Computed values

With r2SCAN on r2SCAN+rVV10 geometries, we obtain for a surface Ru atom (bonded to H and 9 Ru; level with the adsorbate-free surface's top heavy atom; one of 2 alike) beside the adsorbed product of the step BH3 → BH2* + H* on bare Ru(0001) (coverage 0.99 per nm²) (remark: the product may have lower forms) a Ru Bader charge (ground state) of 0.01 e and a final-state Bader charge of Ru, including the core-hole charge of -0.27 e.